Within ωB97M-V/C-PCM//B3LYP-D4 with no outer waters, Cd(HO2)(H2O)5+ + HO2- = Cd(HO2)2(H2O)4 + H2O (aqueous) (ligand, in any protonation state: peroxide) (remark: the same calculation in ωB97M-V/SMD missed its lab check; a structure keeps a stray imaginary mode) is found to have a log10 K_assoc at T = 25 °C of 13.0.
An N atom (bonded to 2 C and Hf, and to Ru of the surface; one of 3 alike) of intact adsorbed HfCp(NMe2)3 on bare Ru(0001) (coverage 0.99 per nm²) was studied in r2SCAN+rVV10, where its nitrogen–carbon bond length equals 1.46 Å, its nitrogen–hafnium bond length equals 2.17 Å, its adsorbate–surface N–Ru bond length equals 2.20 Å and its height above the topmost non-hydrogen atom of the adsorbate-free surface equals 2.3 Å.
Within PW6B95-D3(BJ)//ωB97X-D3(BJ), the gas-phase reaction SiCl3(CH2CH2CH3) + Si(CH3)(OSiH3)3 → SiCl2(CH3)(CH2CH2CH3) + SiCl(OSiH3)3 (second reactant: a molecular model of a methyl; surface modeled: a low-k organosilicate) (remark: not checked against measurements) is found to have a 298 K activation enthalpy for the singlet channel measured from the separated-reactant asymptote of 250.8 kJ mol⁻¹.
Substitutional molybdenum on the aluminum site in corundum (Al2O3) (neutral charge state, spin moment 3 μ_B, defect density 1×10²⁰ cm⁻³) was studied in r2SCAN + T-matrix and Boltzmann transport (remark: this method missed its lab check; leaves out scattering by the defect's spin or reorientation), where its avg. phonon-defect scattering rate (ΔM only, f = 2 THz) equals 0.58 ns⁻¹, its avg. phonon-defect scattering rate (ΔM only, f = 3 THz) equals 4.5 ns⁻¹, its avg. phonon-defect scattering rate (ΔM only, f = 4 THz) equals 29 ns⁻¹, its avg. phonon-defect scattering rate (ΔM only, f = 6 THz) equals 210 ns⁻¹, its avg. phonon-defect scattering rate (ΔM only, f = 8 THz) equals 84 ns⁻¹ and its avg. phonon-defect scattering rate (ΔM only, f = 12 THz) equals 42 ns⁻¹.
Substitutional tungsten on the hafnium site in monoclinic HfO2 [P2_1/c] (most stable configuration of each charge state) was studied in DD-r2SCAN (remark: not checked against measurements), where its relaxation volume in charge state +2 with the Fermi level at the valence band maximum equals -6.4 Å³, its relaxation volume for q = +2, E_F at the CBM equals -3.9 Å³, its dE_f/dε_∥ ((001) biaxial strain, tension positive, charge state +2, E_F = E_VBM) equals 154 meV/% and its strain coefficient of the formation energy for uniaxial stress along [100], tension positive, charge state q = +2, E_F = VBM equals 116 meV/%.
The reaction HfCl4 → HfCl4* (between the inhibitors) at a full inhibitor layer of aniline (bound by aniline + OH* → C6H6N* + H2O; 3.6 per nm²) on w-CoO(0001) with a bridging OH density of 5.7 × 10¹⁴ cm⁻² (Co native oxide model) (A = 1.40 nm², P = 10 Pa) was studied in transition-state theory on HSE06-D3(BJ)//r2SCAN+rVV10 (remark: not checked against measurements; a lower path may exist; from a constrained structure, not a true saddle; the top may be a constrained point on the way into the layer; with estimated vibrations), where its log k (base 10, k in s⁻¹) for the surface reaction from the adsorbed state at 250 °C equals -4.8.
The etch step *AlCl2 + *Cl → AlCl3(g) (the Al is an adatom, and takes Cl from the terrace) on Al(111) whose terrace holds 3.6 Cl atoms per nm² (1.10 nm² supercell) was studied in rev-vdW-DF2//r2SCAN+rVV10 (remark: not checked against measurements), where its barrier height equals 0.07 eV and its highest overall barrier between any state and a later state, with the desorption step counted equals 1.26 eV.
C substituting for Si at the coincidence interface of Si-terminated CoSi2(111) with Ti(0001) (most stable site, one solute atom per 0.86 nm², matched at 7:12 surface cells, rotated by 10.9°, Ti strained by -2.2% and -2.2%) was studied in r²SCAN (remark: an idealized interface, with no sites tried inside the Ti; the partner has distorted; the host has moments that may be an artifact; the interface was relaxed in a higher electronic state), where its nearest Ti neighbor distance of the C solute equals 2.01 Å, its nearest Co neighbor distance of the C solute equals 2.35 Å, its net atomic charge of the C solute (Bader) equals -1.88 e and its Voronoi volume of the C solute equals 10.3 Å³.
Within r²SCAN, a hydrogen interstitial defect neighboring a hydrogen interstitial defect in Si (charge 0, nearly D2d symmetry, atom: one of the defect's two H, with 1 H as neighbours) is found to have a highest single-atom vibrational wavenumber with all other atoms frozen of 2717 cm-1, an Einstein wavenumber along the intermediate principal axis (all other atoms fixed) of 591 cm-1 and a single-atom vibrational frequency in the softest direction with all other atoms frozen of 472 cm-1.
Within HSE, polar orthorhombic (Pca21) Hf0.25Zr0.75O2 with Ba on 6.25% of the cation sites and compensating vacancies on 3.12% of the O sites (stress-free, one quasi-random Zr23Hf7Ba2O62 cell) (remark: not checked against measurements) is found to have an average high-frequency dielectric constant ε_∞ of 4.55.
Within r2SCAN-D4//ωB97X-D3(BJ), gaseous AlI2 (name: aluminium diiodide) (remark: not checked against measurements) is found to have a VIE of 8.04 eV, a vertical electron affinity (VEA) of 1.75 eV, an adiabatic electron affinity (EA_a) of 2.41 eV and a vertical detachment energy of the anion of 2.77 eV.
An In atom (bonded to 5 O; 3.41 Å from the defect) at interstitial H (charge +1; as a hydroxyl; nearest metals In at 2.5 Å, Zn at 2.7 Å, In at 2.8 Å, Ga at 2.9 Å and In at 3.1 Å) in amorphous multicomponent oxide with In, Ga and Zn cations in a mole ratio of 2:1:2 was studied in HSE06 on r2SCAN geometries (remark: such values missed their lab check, which had only other elements; a learned potential made the glass), where its ¹¹⁵In quadrupole coupling C_Q (eQV_zz/h) equals 194 MHz.
Within r2SCAN+rVV10//rev-vdW-DF2, SiHCH3(ads) on hex. MoSi2(10-11) (Si-term.) (remark: the same calculation in rev-vdW-DF2 missed its lab check) is found to have a ΔE_f (vs. CH4(g), SiH4(g), H2(g)) of -0.73 eV.
the Al adatom on Al-terminated I4/mmm Al4Ca(101) (ideal cut, lowest-energy termination) was studied in r²SCAN (remark: not checked against measurements; this ideal face wouldn't be stable in equilibrium), where its Vineyard hopping prefactor ν, [010] direction equals 41 THz and its size of the imaginary frequency along the reaction coordinate at the transition state, migration along [010] equals 0.0 THz.
(Y,Ti):Hf0.5Zr0.5O2, tetragonal P42/nmc, 6.25% Y plus 3.12% Ti cation-site substitution with compensating vacancies on 1.56% of O sites (fully relaxed, single Zr15Hf14Y2TiO63 SQS) was studied in DFT-LDA (remark: the same calculation in r2SCAN+rVV10 missed its lab check), where its mean strain-clamped static permittivity, electronic plus ionic equals 35.1, its minimum principal value of the static relative permittivity tensor at fixed strain equals 23.2, its intermediate principal static dielectric constant (strain-clamped) equals 40.9 and its largest principal static dielectric constant at fixed strain equals 41.2.
Within B2GP-PLYP-D3(BJ)//ωB97X-D3(BJ), gaseous Mo(EtCp)(CO)2⁺ (singlet, rearranged, cation of: dicarbonyl(ethylcyclopentadienyl)molybdenum) (remark: a ground state's spin is unsure) is found to have a S–T gap E_triplet − E_singlet (without ZPVE) of 0.18 eV.